DFT results

According to HSE06, Rb3HgF6 (P21/c) has a calculated energy gap of 1.56 eV. At the r2SCAN level, monoclinic Hf3Pd2Pt intermetallic (P2_1/m, No. 11) shows a calculated energy gap of 0.00 eV.